Calculated properties

Calculations on AlSiP3 in Pnma, No. 62 with r2SCAN yield a largest ω_LO among the polar modes of 508 1/cm. Calculations on ZnNiGaO4 in C2/c with r²SCAN+U and HSE06 yield a largest ω_LO among the polar modes of 688 1/cm. Calculations on Ge2SeS3 in Cm, No. 8 with r²SCAN and r²SCAN+rVV10 yield a largest ω_LO among the polar modes of 441 1/cm. With r²SCAN and r²SCAN+rVV10, we obtain for Tl2CS3 in C2/c, No. 15 a largest ω_LO among the polar modes of 919 1/cm. With r²SCAN and HSE06, we obtain for Sr2Cu(SeO3)2Cl2 in P21/c, No. 14 a largest ω_LO among the polar modes of 865 1/cm. Calculations on Ag2InGaTe4 in I-4, No. 82 with r²SCAN and r²SCAN+rVV10 yield a largest ω_LO among the polar modes of 208 1/cm. Calculations on CrSnVO6 in P42nm, No. 102 with r²SCAN+U and HSE06 yield a largest ω_LO among the polar modes of 781 1/cm. Calculations on SrGeS3 in C2/m, No. 12 with r²SCAN and r²SCAN+rVV10 yield a largest ω_LO among the polar modes of 483 1/cm. With r²SCAN+rVV10 and HSE06, we obtain for Rb2CoS2 in Ibam, No. 72 a largest ω_LO among the polar modes of 331 1/cm. Calculations on LiLa2FeO6 in R-3, No. 148 with r²SCAN+U and HSE06 yield a largest ω_LO among the polar modes of 691 1/cm. Calculations on α-CrF4 in P42/mnm, No. 136 with r²SCAN+U+rVV10 and HSE06 yield a largest ω_LO among the polar modes of 845 1/cm. With r2SCAN, we obtain for BiO2 in Pmc21 a largest ω_LO among the polar modes of 648 1/cm. Calculations on Na3OsH7 in P42/mnm, No. 136 with r2SCAN yield a largest ω_LO among the polar modes of 2187 1/cm. With r²SCAN+U and HSE06, we obtain for Ba3Fe2Ge4O14 in C2 a largest ω_LO among the polar modes of 857 1/cm. Calculations on MgIn2N2 in R-3m, No. 166 with r2SCAN yield a largest ω_LO among the polar modes of 547 1/cm. Calculations on ZnBeTe2 in Pna21 with r²SCAN and r²SCAN+rVV10 yield a largest ω_LO among the polar modes of 474 1/cm. With r²SCAN and r²SCAN+rVV10, we obtain for NbCl4 in C2/m, No. 12 a largest ω_LO among the polar modes of 444 1/cm. With r²SCAN and r²SCAN+rVV10, we obtain for Al2Si4O10(O2) in P-1 a largest ω_LO among the polar modes of 1221 1/cm. Calculations on NiTiTeO6 in P-31c, No. 163 with r²SCAN+U and HSE06 yield a largest ω_LO among the polar modes of 757 1/cm. Calculations on C7H14O2Cl2 in P1, No. 1 with r²SCAN and r²SCAN+rVV10 yield a largest ω_LO among the polar modes of 3441 1/cm. Calculations on Ba3SrTe4 in Cmmm, No. 65 with r²SCAN and r²SCAN+rVV10 yield a largest ω_LO among the polar modes of 148 1/cm. With r²SCAN+U and HSE06, we obtain for NiFeO3 in R3, No. 146 a largest ω_LO among the polar modes of 618 1/cm. Calculations on GdVO4 in I41/a with r²SCAN and HSE06 yield a largest ω_LO among the polar modes of 928 1/cm. With r2SCAN, we obtain for K2TiSi3O9 in R3, No. 146 a largest ω_LO among the polar modes of 1119 1/cm.